Within ωB97M-V//ωB97X-D3(BJ), the gas-phase EI fragmentation pathway Ge(NH$_2$)$_2$ + e⁻ → [Ge(NH$_2$)]⁺ + NH$_2$ + 2e⁻ (remark: not checked against measurements) is found to have a thermochemical threshold energy at 0 K of 10.36 eV.
The reaction MoOCl4 → MoOCl3* + Cl* (dissociative adsorption) on Co(0001) clean surface (slab model with a 0.84 nm² lateral cell) was studied in r²SCAN+rVV10, where its Bader charge of the reacting Mo atom at the transition state equals 1.53 e and its Bader charge of the reacting Cl atom at the transition state equals -0.56 e.
An In atom (bonded to 6 O at 2.07 to 2.34 Å) in amorphous oxide of In and Zn in the atomic ratio 5:1 (defect-free, melt-quenched sample 1) was studied in LAK on r²SCAN geometries (remark: such values missed their lab check, which had only other elements; a learned potential made the glass), where its quadrupole coupling C_Q of ¹¹⁵In equals 233 MHz.
Within rev-vdW-DF2, solid Cu3(C5HF6N2)3 (C5HF6N2 has SMILES FC(F)(F)c1cc(C(F)(F)F)[n-]n1) (molecular crystal, SG P$\bar{1}$, 2 f.u./primitive cell) is found to have a mean Cu-N bond length of 1.850 Å, a shortest intermolecular F-H contact of 2.52 Å, a shortest intermolecular F-F contact of 2.82 Å, a shortest intermolecular F-C contact of 3.17 Å and a shortest intermolecular Cu-Cu contact of 3.77 Å.
graphite(0001) was studied in r²SCAN+rVV10, where its work function equals 4.29 eV.
An O atom (bonded to 3 In and 1 Zn; 2.90 Å from the defect) at an O vacancy (charge +2; the missing O was bonded to 3 In and 1 Zn; nearest metals In at 2.1 Å, Zn at 2.1 Å, In at 2.3 Å, In at 2.7 Å and In at 3.3 Å) in amorphous oxide with a metal composition of In:Ga:Zn = 2:1:2 was studied in HSE06 on r²SCAN geometries (remark: such values missed their lab check; a learned potential made the glass), where its quadrupole coupling C_Q of ¹⁷O equals -4.10 MHz.
The reaction La-O + HF → La-F + H-O of one molecule with one La-O bond in amorphous La2O3 (at one 2.39 Å bond picked as typical, with the attacked La bonded to 6 O, and the leaving O to 4 La at angles of 91°, 99° and 159° to the bond, in the product) was studied in r²SCAN+rVV10 (remark: a learned potential made the glass; other bonds change too; the molecule falls apart with no barrier; the attacked bond doesn't fully break), where its Bader charge of the attacked La equals 2.10 e, its Bader charge of the leaving O equals -1.39 e, its Bader charge of the molecule's F equals -0.84 e and its Bader charge of the transferred H equals 0.62 e.
Within PBEsol, polar orthorhombic (Pca21) ZrO$_2$ with Er on 6.25% of the cation sites and compensating vacancies on 1.56% of the O sites ((001)-oriented film at +2% biaxial strain, single Zr$_{30}$Er$_2$O$_{63}$ special quasirandom structure) (remark: not checked against measurements) is found to have a lattice constant a of 5.370 Å, a lattice constant b of 5.166 Å and a lattice constant c of 5.036 Å.
Within r2SCAN, Ti at the coincidence interface of Ru(0001) with Ta-terminated WC-type TaN(0001) (one solute atom per 1.01 nm², matched at 16:13 surface cells, rotated by 13.9°, TaN strained by 2.2% and 2.2%) (remark: not checked against measurements; an idealized interface, with no sites tried inside the TaN; the host has moments that may be an artifact; the conductor would break within itself first) is found to have a free-surface segregation energy from a substitutional site in bulk Ru (negative if bound) (solute on the Ru fracture surface) of -0.60 eV.
A C atom (bonded to N and 3 C) of intact adsorbed tBuNH2 on Ru(0001)-p(2×2)-O (θ = 1/4, hcp sites) (areal coverage of 0.99 per square nanometer) was studied in PBEsol ΔSCF on r²SCAN+rVV10 geometries (remark: its lab check passed, but had no case like this; the hole is probably overscreened in this small cell), where its core-level C 1s binding energy (from the Fermi level, calibrated to one measured line) equals 286.07 eV.
The $\mathrm{Sn_{Ga}}$ defect in gallium arsenide (GaAs) (defects of charge +1 at 1×10²⁰ cm⁻³, 300 K, single-mode relaxation time approximation, no scattering by free electrons or holes) was studied in PBEsol (partly with r²SCAN force constants) + T-matrix and Boltzmann transport (remark: the same calculation in r2SCAN missed its lab check on dopants that give free carriers; the defect's scattering is probably a little low), where its phonon frequency (below which 50% of the heat is carried) equals 1.5 THz and its phonon mean free path (below which 50% of the heat is carried) equals 210 nm.
Within HSE06-D3//r²SCAN+rVV10, 1,3-cyclohexadiene adsorbed on hydroxylated α-Al2O3(0001), with 15.3 bridging OH per nm² (molecular adsorbate, areal density 0.73 nm⁻²) (remark: not checked against measurements) is found to have an adsorption energy (negative if bound) of -0.69 eV.